Calculated properties

Q: What does r2SCAN+rVV10 give for Ni2 Ta1 Te3 (P21/m)?
A: The modulus of rigidity is 20 GPa and the Young's modulus of elasticity is 51 GPa.

Task: estimate the r2SCAN meta-GGA result for Nd2Sn2O7 (Fd-3m).
Answer: modulus of rigidity 94.7 GPa and Young's modulus of elasticity 242 GPa